We ran r²SCAN on Ta2PbO6 (space group C2/m, no. 12) (remark: doubtful) and found that its hole eff. mass (directional harmonic avg.) is 0.729 m0.
We ran rigid-ion Morse (force field) on spinel Ni2GeO4 (+2% (001) biaxial strain, out-of-plane dimension fixed) (remark: without LO-TO splitting) and found that its top zone-centre optical mode is 847 1/cm.
When BP (F-43m) is measured, the shear modulus is 136 GPa, the Young's modulus is 324 GPa, the C11 is 315 GPa (293 K), the C12 is 100 GPa (zincblende, 298 K, Brillouin scattering), the C44 is 160 GPa (zincblende, 298 K, Brillouin scattering) and the Poisson's ratio is 0.19. When zinc blende BP is calculated with r²SCAN, the arithmetic mean of the Voigt and Reuss shear moduli is 175.4 GPa, the Hill-averaged Young's modulus is 391.7 GPa, the C11 is 363.6 GPa, the C12 is 73.59 GPa, the C44 is 199.2 GPa and the Poisson's ratio (Voigt–Reuss–Hill average) is 0.117.
When NO2 (space group Im-3, no. 204) (P = 3 GPa) is calculated with DD-RSH-CAM, the theoretical energy band gap is 7.36 eV.
We ran GGA-PBEsol on SnPbC3Si3 (space group Pm) and found that its density is 6.000 g cm⁻³, its mean nearest-neighbour (NN) spacing is 2.032 Å, its lattice constant a is 4.663 Å, its b is 3.199 Å, its cell length c is 8.341 Å and its interaxial angle β in the conventional cell is 97.05 degrees.
When TiIrRhGa (space group F-43m) is calculated with HSE (remark: doubtful: it includes the strain energy of another functional's geometry), the ΔE_f is -1.00 eV per atom.
We ran GGA-PBEsol on BiScO4 (space group C2/c, no. 15) (remark: without LO-TO splitting) and found that its top zone-centre optical mode is 628 1/cm.
When LiCdBO3 (P-1) is measured, the density is 4.5 g/cm³ (α, triclinic). When LiCdBO3 (space group P-1) is calculated with r²SCAN, the lattice constant a is 5.201 Å, the b is 5.248 Å, the cell length c is 6.106 Å, the density is 4.503 g cm⁻³ and the mean nearest-neighbour (NN) spacing is 1.600 Å.